DFT results

Calculations on the (110) surface plane of AgPd<sub>2</sub>Sb (Fm-3m) (6.8 Å thin film) with AM05 (remark: doubtful: it includes the strain energy of another functional's geometry) yield a surface energy per unit area of 1.05 J/m².
With AM05, we obtain for Ga<sub>2</sub>CrTi<sub>2</sub> (P4/mbm) a density of states N(E) averaged over approximately E<sub>F</sub> ± 0.4 eV of 0.888 states/eV per atom, a spin polarization ratio near the Fermi energy of -32.17 % and a largest on-site spin moment of 2.081 μ_B.
With optB88-vdW, we obtain for a neutral missing Ge atom in Ir<sub>3</sub>Sc<sub>3</sub>Ge<sub>2</sub>Si (P31m) (periodic cell with 27 atoms) a density of states N(E) averaged over approximately E<sub>F</sub> ± 0.4 eV of 0.481 states/eV per atom.
With mBEEF, we obtain for the (10-11) surface plane of Al<sub>7</sub>In<sub>6</sub> (R-3m) (9.5 Å thin film) (remark: doubtful: it includes the strain energy of another functional's geometry) a surface energy per unit area of 0.55 J/m².